formula; space group; method; result
orthorhombic Sc3NiC4 (scandium nickel carbide); Immm; DFT-r2SCAN; "elongation of the equilibrium shape 1.08; flatness of the equilibrium shape 1.156; share of the equilibrium shape on its main form of face 78 %; mean surface energy of the equilibrium shape 1.65 J/m²; formation energy of a 5 nm particle -0.389 eV per atom; sphericity of the equilibrium shape 0.90"
monoclinic KC4O3N2H4I; P21/c; DFT-r2SCAN; "elongation of the equilibrium shape 1.404; flatness of the equilibrium shape 1.56; share of the equilibrium shape on its main form of face 28 %; mean surface energy of the equilibrium shape 0.11 J/m²; formation energy of a 5 nm particle -0.712 eV per atom"
monoclinic Ta2Te3 (tantalum telluride); C2/m; r²SCAN+rVV10; "elongation of the equilibrium shape 1.18; flatness of the equilibrium shape 3.93; share of the equilibrium shape on its main form of face 65 %; mean surface energy of the equilibrium shape 0.40 J/m²; formation energy of a 5 nm particle -0.298 eV per atom; sphericity of the equilibrium shape 0.67"
perovskite CaRhO3; Pnma; DFT-r2SCAN; "elongation of the equilibrium shape 1.01; flatness of the equilibrium shape 1.01; share of the equilibrium shape on its main form of face 38 %; mean surface energy of the equilibrium shape 1.45 J/m²; formation energy of a 5 nm particle -1.766 eV per atom; sphericity of the equilibrium shape 0.96"
NaRe2O6; Fm-3m; DFT-r2SCAN; "elongation of the equilibrium shape 1; flatness of the equilibrium shape 1; share of the equilibrium shape on its main form of face 67 %; mean surface energy of the equilibrium shape 1.188 J/m²; formation energy of a 5 nm particle -1.730 eV per atom; sphericity of the equilibrium shape 0.97"
trigonal KLa2Te3 (potassium lanthanum telluride); P-3m1; r²SCAN+rVV10; "elongation of the equilibrium shape 1; flatness of the equilibrium shape 1.17; share of the equilibrium shape on its main form of face 76 %; mean surface energy of the equilibrium shape 0.47 J/m²; formation energy of a 5 nm particle -1.616 eV per atom; sphericity of the equilibrium shape 0.85"
MnIr2; Cm; DFT-r2SCAN; "elongation of the equilibrium shape 1; flatness of the equilibrium shape 1.03; mean surface energy of the equilibrium shape 2.40 J/m²; formation energy of a 5 nm particle -0.011 eV per atom; sphericity of the equilibrium shape 0.94"
tetragonal YbNi4P2 (ytterbium nickel phosphide); P42/mnm; DFT-r2SCAN; "elongation of the equilibrium shape 1; flatness of the equilibrium shape 1.03; mean surface energy of the equilibrium shape 1.67 J/m²; formation energy of a 5 nm particle -0.652 eV per atom; sphericity of the equilibrium shape 0.95; share of the equilibrium shape on {001} 3.4 %"